First-principles data

Mo1 S8 Ta3 (space group R3m) by r²SCAN+rVV10 → density 6.47 g/cm³, cohesive energy 5.78 eV/atom, states at Fermi level 0.382 per eV per atom
Ba2 Ce2 O5 (space group Ima2) by r²SCAN → largest atomic moment 0.82 μB, magnetisation 0.13 T, size of the spin polarisation at Fermi level 96 %, lead of parallel spins over the best other order 3 meV per magnetic atom
RbBiP2S6 (space group P21) by HSE → calculated band gap 3.17 eV
KCuTe2 (space group P4/nmm) by r²SCAN → magnetic moment 0.00 μB per atom
As2 Co1 O6 Sn1 (space group I-42d) by r²SCAN+U → largest atomic moment 2.55 μB, magnetisation 0.00 T, lead of parallel spins over the best other order -5 meV per magnetic atom
As1 Co1 Fe3 (space group R3m) by r²SCAN → largest atomic moment 2.89 μB, magnetisation 1.87 T, size of the spin polarisation at Fermi level 34 %, lead of parallel spins over the best other order 86 meV per magnetic atom
Co1 K1 Mn2 O6 (space group Cm) by r²SCAN+U (remark: the magnetic order is undecided) → largest atomic moment 2.66 μB, magnetisation 0.52 T, lead of parallel spins over the best other order 0.0 meV per magnetic atom
Ca10 In1 Li1 (space group I4/mmm) by r²SCAN → volume 38.4 Å³ per atom